{"compound": "HoRh", "space_group": "Pm-3m", "method": "RPBE", "remark": "4f moments left out", "net spin moment [μB/atom]": 0.00}
{"compound": "gillespite (BaFeSi4O10)", "method": "revPBE+D3", "remark": "D3 may have made this false", "net spin moment [μB/atom]": 0.25}
{"compound": "L12 ScPt3", "space_group": "Pm-3m", "method": "r2SCAN+D4", "net spin moment [μB/atom]": 0.00}
{"compound": "hexagonal VB2", "method": "revPBE", "net spin moment [μB/atom]": 0.00}